gaseous Ge(OH)(Me-amd), name: (N,N'-dimethylacetamidinato)(hydroxo)germanium by binary-encounter-Bethe (BEB) theory on G0W0 levels//ωB97X-D3(BJ) (remark: this method missed its lab check) → total electron-impact ionization cross section at the peak 21.2 Å²
adsorbate-free Rh(111), C atom (bonded to 3 C and Ru) of intact adsorbed Ru(EtCp)2, adsorbed at an areal density of 1.01/nm² by r2SCAN ΔSCF on r2SCAN+rVV10 geometries (remark: not checked against measurements; partly dissociated, with a bond stretched by over 18%) → initial-state part of the C 1s shift (relative to C bonded to 3 C and Ru in gaseous Ru(EtCp)2, after adding the adsorbate-free surface's work function) 2.10 eV
an extra Al atom in amorphous MgAl2O4, charge +3, mean over cells by r2SCAN (remark: not checked against measurements; a learned potential made the glass; a lower path may be missing) → E_m (10 Å, from lowest-energy site) 3.22 eV
GaN in the flat-layer P6_3/mmc-type hexagonal structure (planarity imposed), 33.3% of cation sites occupied by Gd, ε_xx = ε_yy = 0% referred to the wurtzite phase's (0001) plane, one SQS realization, Ga32Gd16N48 by HSE06 on r2SCAN+rVV10 geometries (remark: not checked against measurements; 4f levels left out) → valence-band edge referenced to that of the wurtzite film, with anion-site alignment 0.50 eV, E_CBM − E_CBM(wurtzite film), aligned at the anions 0.02 eV
N3 Nb4 (I4/mmm, No. 139), interstitial fluorine, another low-energy site, F with 6 Nb and 5 N neighbors, 1.90 Å from the nearest ideal Nb lattice position by r2SCAN (remark: not checked against measurements; the lowest interstitial has a host atom off its site, which may take a high barrier to reach) → ΔE without ZPE vs. the lowest-energy r2SCAN site (F next to 6 Nb and 6 N, host N off-lattice) 0.21 eV
H-terminated Ge(100)-(2×1) (one H per dimer atom), surface Ge atom (bonded to 3 Ge, and to Zn of the adsorbate; 0.1 Å above the adsorbate-free surface's top heavy atom) beside the adsorbed product of the step Ge-H* + ZnEt2 → Ge-ZnEt* + C2H6, adsorbed at an areal density of 0.78/nm² by PBEsol ΔSCF on r2SCAN+rVV10 geometries (remark: its lab check passed, but had no case like this; a 3p hole stands in for the 3d one; the product may have lower forms) → binding energy E_b of the germanium 3d5/2 level with respect to the vacuum level of the surface without adsorbates (calibrated to one measured line) 33.53 eV, Ge 3d5/2 BE shift from the substrate signal -0.17 eV
Co atom replacing Si at the coincident-lattice interface between tetragonal WSi2(110) and the Si-terminated (111) face of 3C-SiC, 0.71 nm² of interface per solute atom, surface cell ratio 4:9, relative rotation 0.2°, residual SiC strain -1.7% / -2.5% by PBEsol (remark: the same calculation in r2SCAN missed its lab check; an idealized interface, with no sites tried inside the SiC) → change in ideal work of separation per segregant atom, Rice-Wang thermodynamic model, segregant on the WSi2 fracture surface (negative if embrittling) -0.20 eV
a Si vacancy near the interface of Al2O3 on Si(001), 0.2 Å into the Si from interface 1, the upper (001) face of Si against Al2O3, at a site bonded to 2 O + 2 Si by HSE06 (remark: one site in one model; the carrier is trapped on other atoms nearby; its rebonding leaves an atom further out short of a bond) → net spin magnetic moment in charge state -2 0.00 μ_B, shortest O···O separation across the vacancy, charge state -2 2.39 angstrom
homogeneous gas-phase step Nb(N(CH3)2)5 + CH3 ⟶ CH4 + Nb(CH3NCH2)(N(CH3)2)4 by transition-state theory with Eckart tunneling on PBE0-D3(BJ)//ωB97X-D3(BJ) (remark: not checked against measurements) → log₁₀[k_∞(100 °C)/(cm³ molec⁻¹ s⁻¹)] -14.8, log₁₀[k_∞(200 °C)/(cm³ molec⁻¹ s⁻¹)] -14.5, log₁₀[k_∞(300 °C)/(cm³ molec⁻¹ s⁻¹)] -14.2, log₁₀[k_∞(400 °C)/(cm³ molec⁻¹ s⁻¹)] -14.0
Al(C2H5)2Cl/Ni2Al3(10-11) (Al-terminated) by RPBE//rev-vdW-DF2 (remark: the same calculation in rev-vdW-DF2 missed its lab check on binding energies) → adsorption free energy in the harmonic approximation at 200 °C and 10 Pa 0.42 eV, adsorption free energy in the harmonic approximation at 300 °C and 10 Pa 0.68 eV, adsorption free energy in the harmonic approximation at 400 °C and 10 Pa 0.94 eV
amorphous SiO2 with 1.4 free OH per nm², etch step (*O)2SiF2 + HF(g) + H2O(g) → (*O)SiF3 + *OH + H2O(g) (HF breaking the Si-O back bond, with H2O as the proton's relay; once the site has reacted with 1 HF), at the Si that starts bonded to F at 1.58, F at 1.58, O at 1.59 and O at 1.60 Å, whose 1.60 Å bond breaks, 1.45 nm² cell by rev-vdW-DF2//r2SCAN+rVV10 (remark: r2SCAN+rVV10 missed its lab check on barriers; a better way to the gas may need less; a higher saddle may lie on the way; one patch of a glass that a learned potential made; one site of one small amorphous model; the saddle covers only a later part of the step; the saddle may be that of another motion; the surface is metastable, as it has a lower form) → overall energy barrier (largest increase from any state to a subsequent one, including desorption) 1.06 eV
bixbyite In2O3, complex of a substitutional silicon impurity at the indium site and a substitutional silicon impurity at the indium site, charge +2, C1 symmetry, local vibrational mode: the highest of 8 found about its light atoms, mainly a stretch of O-Si by r2SCAN (remark: its lab check passed, but had no case like this; further local modes may be missing) → harmonic frequency shift Δω of the defect with a ³⁰Si–³⁰Si pair relative to ²⁸Si–²⁸Si -7.3 cm⁻¹, harmonic isotopic shift on replacing ¹⁶O with ¹⁸O at a site 1.66 Å from the defect's Si -25.1 cm⁻¹
a Ga vacancy near the interface of Si3N4 on the polar faces of Al0.25Ga0.75N, 3.9 Å into the Al0.25Ga0.75N from interface 2, the N face, (000-1), of Al0.25Ga0.75N against Si3N4, at a site bonded to 4 N by r2SCAN (remark: one site in one model; shallow levels aren't counted; a nearby site is lower; a lower state of another sort isn't counted; the defect moves or rebonds away from this site) → q(E_F = E_VBM), Al0.25Ga0.75N 3 e, thermodynamically stable charge state at E_F = E_CBM in Al0.25Ga0.75N -3 e
gaseous InCl2Br, name: bromodichloroindium by binary-encounter-Bethe (BEB) theory on G0W0 levels//ωB97X-D3(BJ) (remark: this method missed its lab check) → total electron-impact ionization cross section at the peak 14.5 Å²
wurtzite AlN (P63mc, No. 186), complex of a substitutional hafnium impurity at the aluminum site and a substitutional titanium impurity at the aluminum site, charge 0, spin 1, about C1 symmetry, nucleus: Al with 4 N at 1.86 to 1.91 Å, 3.2 Å from the atom with the most spin by HSE06 → aluminum-27 nuclear quadrupole coupling eQV_zz/h 3.18 MHz, quadrupole asymmetry parameter 0.83, atomic spin population (Voronoi partitioning) 0.009 electrons, integrated s spin density inside the atomic PAW sphere 0.002 electrons, site-projected net spin of p character (PAW sphere) 0.003 electrons, d-projected spin magnetization within the atom's PAW sphere 0.001 electrons
OH on S's site in free-standing monolayer WSSe (Janus 2H) by HSE06 (remark: such sites, shapes and spins missed their lab check) → net spin polarization N_↑ − N_↓ in the +1 charge state 0.0 μ_B, net spin polarization N_↑ − N_↓ in the 0 charge state 1 μ_B, net spin polarization N_↑ − N_↓ in the -1 charge state 0.0 μ_B
gas-phase dissociation CuCp(C2H4) → CuCp + C2H4 by CCSD(T)//ωB97X-D3(BJ) (remark: not checked against measurements) → bond strength (BDE, 0 K) 1.93 eV
GaF3(01-12) with a single GaF3 unit added, ligand transfer F* + Hhfac → hfac* + HF, which hands hfac to the added Ga atom (originally bonded to 6 F), surface area of 2.01 nm² per cell by ωB97M-V//r2SCAN+rVV10 (remark: not checked against measurements; a surface atom is also pulled from its site) → ΔE_r from the lowest-energy bound state found to the separated products 1.35 eV
β-Si3N4 (P63/m), P on Si's site next to P on Si's site, net spin 1 μB at charge +1 and 0 μB at charge 0, in a metastable form at charge +1 by r2SCAN (remark: it has rearranged away from the named sites; one charge is never the lowest (negative U); such barriers missed their lab check, and real ones can be far lower) → Marcus barrier for conduction-band electron capture by the +1 charge state 1.21 eV, height of the crossing point above the initial-state minimum in the configuration coordinate diagram, hole capture at q = 0 0.00 eV, Marcus activation energy for hole capture by the defect in charge state 0 0.01 eV
amorphous InGaZnO_x (In/Ga/Zn molar ratio 4/1/1), In atom (bonded to 5 O at 2.05 to 2.24 Å), no defects, quench #7 by r2SCAN with semicore states (remark: such values missed their lab check, which had only other elements; a learned potential made the glass) → ¹¹⁵In nuclear quadrupole coupling constant (C_Q) -123 MHz
vacant O site near the boundary between Al2SiO5 and GaN(0001), interface 1, GaN (0001) (Ga face)/amorphous Al2SiO5, d = 2.6 Å into the Al2SiO5, site bonded to 2 Si atoms by HSE06 (remark: one site in one model) → net spin magnetic moment in charge state +2 0.00 μ_B, shortest Si···Si separation across the vacancy, charge state +2 3.98 angstrom
bare Cu(100), ordered monolayer of the carboxylic acid C7HF5O2 (R-COOH → RCOO* + ½ H2, R = pentafluorophenyl) by BEEF-vdW on rev-vdW-DF2 geometries (remark: this kind of calculation missed its lab check) → most favourable monolayer density in terms of energy per molecule (of 2.63, 3.16 and 3.94) 3.94 molecules/nm²
Ti(0001)-supported Mg4 cluster, most stable three-dimensional or standing geometry by PBEsol (remark: the program warned about an electronic state; the slab's magnetism may be an artefact; the heaped form may be barely stable, or a saddle) → shortest Mg-Mg distance in the cluster 3.08 angstrom, shortest interatomic distance to Ti in the surface 2.80 angstrom, total Hirshfeld spin moment of the cluster 0.0 μ_B, metal–support adhesion energy of the whole cluster, with the free cluster held in its adsorbed shape (positive if bound) 5.64 eV
RhSi (Pnma), V migration by the vacancy mechanism, on Rh's site, paired with a vacancy of Rh, axes b < a < c, rich limits set by the pure elements or spontaneous vacancies, ignoring other compounds by optB86b-vdW on r2SCAN geometries (remark: the same calculation in r2SCAN missed its lab check; an upper bound; diffusion in real samples may be far faster) → activation energy for diffusion including vacancy formation in the rhodium-rich limit 5.32 eV, activation energy for diffusion including vacancy formation in the silicon-rich limit 3.75 eV
the reaction SiI2OCH(CH3)2* → SiIOCH(CH3)2* + I* on Si/Ti-terminated Ti5Si3(0001) by harmonic transition-state theory on optB88-vdW//rev-vdW-DF2 (remark: the same calculation in rev-vdW-DF2 missed its lab check on barriers; the program warned about an electronic state; the barrier may be far too high, as the path may not begin at the reactant's lowest pose) → log10 of the rate constant of the forward reaction in s⁻¹ at 200 °C 5.9, log10 of the rate constant of the forward reaction in s⁻¹ at 300 °C 7.0, log10 of the rate constant of the forward reaction in s⁻¹ at 400 °C 7.8, log10 of the reverse rate coefficient in s⁻¹ per surface site at 300 °C, for unit coverages of the reacting species -5.0
gaseous FeI(CO)2, name: dicarbonyliodoiron by G0W0@ωB97X-D3(BJ)//ωB97X-D3(BJ) (remark: not checked against measurements) → IE of occupied level 13, numbered from the top with degenerate levels merged 15.7 eV, IE of occupied level 14, numbered from the top with degenerate levels merged 16.0 eV, IE of occupied level 15, numbered from the top with degenerate levels merged 16.6 eV, IE of occupied level 16, numbered from the top with degenerate levels merged 17.0 eV, IE of occupied level 17, numbered from the top with degenerate levels merged 20.0 eV, IE of occupied level 18, numbered from the top with degenerate levels merged 20.0 eV
α-Al2O3 (R-3c, No. 167), complex of a substitutional magnesium impurity at the aluminum site and a substitutional zinc impurity at the aluminum site, charge +1, spin 3/2, about C1 symmetry, nucleus: O with 2 Al at 1.85 to 1.93 Å, 1 Mg at 1.95 Å and 1 Zn at 1.98 Å, 4.2 Å from the atom with the most spin by HSE06 → principal component of A(¹⁷O) with the smallest absolute value 1.26 MHz, ¹⁷O principal hyperfine coupling constant (middle by magnitude) 6.42 MHz, ¹⁷O principal hyperfine coupling constant (largest in magnitude) -46.2 MHz, core spin-polarisation contribution to A_iso(¹⁷O) 16.0 MHz
rutile SnO2 (P42/mnm, No. 136), substitutional carbon impurity at the oxygen site, total magnetic moment 1 μB for q = +5 and 0 μB for q = +4, metastable configuration at q = +5 by HSE06 (remark: it has rearranged away from the named sites; one charge is never the lowest (negative U); the same atoms are lower as another defect; an unsure charge correction) → (4+/5+) thermodynamic transition level above the valence band edge 0.69 eV, (4+/5+) thermodynamic transition level below the conduction band edge 2.17 eV
elementary step Mo(PF3)4* → Mo(PF3)3* + PF3* on the Mo/N termination of β-Mo2N(001) by harmonic transition-state theory on RPBE//rev-vdW-DF2 → log10 of the rate constant of the forward reaction in s⁻¹ at 200 °C 10.5, log10 of the rate constant of the forward reaction in s⁻¹ at 300 °C 10.9, log10 of the rate constant of the forward reaction in s⁻¹ at 400 °C 11.3, log10 of the reverse rate coefficient in s⁻¹ per surface site at 300 °C, for unit coverages of the reacting species 7.5
adsorbate-free Pd(111), O atom (in CO; bonded to C) of reacted Mo(CO)6 (split into C5MoO5 (on Pd) and CO (on Pd)), adsorbed at an areal density of 0.95/nm² by r2SCAN ΔSCF on r2SCAN+rVV10 geometries (remark: not checked against measurements; other products may be lower) → core-level shift (CLS) of O 1s, after addition of the surface's pre-adsorption work function, with respect to O bound to C in the free hexacarbonylmolybdenum(0) molecule -3.76 eV, initial-state part of the O 1s shift (relative to O bonded to C in gaseous hexacarbonylmolybdenum, after adding the adsorbate-free surface's work function) -1.01 eV, final-state (screening) part of the O 1s shift (relative to O bonded to C in gaseous hexacarbonylmolybdenum, after adding the adsorbate-free surface's work function) -2.75 eV
Al1 Ru1 (Pm-3m, No. 221), under uniaxial tension along [210], all other stress components relaxed by r2SCAN (remark: past the first instability in r2SCAN) → transverse strain perpendicular to the loading direction and to [001] at 17.5% tensile strain -3.7 %, transverse strain perpendicular to the loading direction and to [001] at 19.1% tensile strain -4.0 %, transverse strain perpendicular to the loading direction and to [001] at 19.7% tensile strain -4.2 %, transverse strain perpendicular to the loading direction and to [001] at 20% tensile strain -4.3 %, transverse strain perpendicular to the loading direction and to [001] at 20.6% tensile strain -4.4 %, transverse strain perpendicular to the loading direction and to [001] at 21.2% tensile strain -4.4 %
one additional O atom incorporated in an amorphous Ta50Si20N30 matrix, averaged over cells, tunneling neglected by PBEsol + harmonic transition-state theory on rescaled r2SCAN geometries and vibrations (remark: not checked against measurements; a most stable site has a host atom moved to another place, and a lower one may have been missed; the glass itself settled at a site, which makes this unsure; a site's energy may be too low, if the glass itself settled; for H in metallic glasses such barriers are mostly above the measured ones; a learned potential made the glass; may be off by several orders of magnitude) → base-10 logarithm of the diffusivity in m²/s at 25 °C -51.2, base-10 logarithm of the diffusivity in m²/s at 100 °C -42.2, base-10 logarithm of the diffusivity in m²/s at 400 °C -26.4